DFT results

According to PET-MAD-S 1.6 (machine-learned potential), ThRhAl [P-62m] has a mean atomic volume of 20.6 Å³/atom. Measurements on AuCu3 (Pm-3m) find a formation enthalpy of -26.8 kJ/mol (L12). At the GGA-PBEsol level, L12 AuCu3 [Pm-3m] shows a formation enthalpy of -0.04 eV atom⁻¹. At the GGA-PBE level, L12 NbZn3 shows a formation enthalpy of -0.16 eV atom⁻¹. At the GGA-PBE level, neutral V_Ti in ZrTi2 [P6/mmm] (36-atom supercell, Zr-rich conditions) (remark: doubtful: it includes the strain energy of another functional's geometry) shows a formation energy of 1.41 eV.